Calculated properties

NiPt₂Si₆ [P-3m1]
functional: DFT (PBEsol)
formation enthalpy: -0.47 eV/atom

SrLiP [P-6m2], (11-20) biaxial strain, ε = -2.4%
functional: DFT (PBEsol)
E_strain: 8.936 meV/atom
average in-plane stress (tensile positive): -2.859 GPa

Co3Ga2Ge [Cmmm], +3.6% shear strain between [100] and [001]
functional: HSE06 hybrid DFT
net spin moment: 0.42 μ_B/atom

Au₂SrBa₄O₈ [I4/mmm]
functional: r2SCAN+D4
mean atomic volume: 16.9 Å3/atom